With optB88-vdW, we obtain for Li5AgO2S [P4/mmm] (-1.5% uniaxial strain along [100]) (remark: doubtful) a hole effective mass (harmonic mean over directions) of 1.194 mₑ.